Simulation summary

With r²SCAN, we obtain for langasite-type TaAl<sub>3</sub>Sr<sub>3</sub>Si<sub>2</sub>O<sub>14</sub> a Pugh's ratio B/G of 1.90, a v<sub>l</sub> of 6.37 km s⁻¹, a transverse speed of sound of 3.55 km s⁻¹, a mean sound speed of 3.95 km s⁻¹, a Debye temperature (Θ<sub>D</sub>) of 503 K and a glass limit of κ<sub>lat</sub> of 1.4 W/m·K.
Calculations on orthorhombic In<sub>2</sub>ZnCa<sub>3</sub> in Cmmm, #65 with r²SCAN (remark: metallic, and in good metals electrons carry most of the heat) yield a Pugh's ratio B/G of 1.88, a v<sub>l</sub> of 3.87 km s⁻¹, a transverse speed of sound of 2.16 km s⁻¹, a mean sound speed of 2.41 km s⁻¹, a Debye temperature (Θ<sub>D</sub>) of 239 K and a glass limit of κ<sub>lat</sub> of 0.51 W/m·K.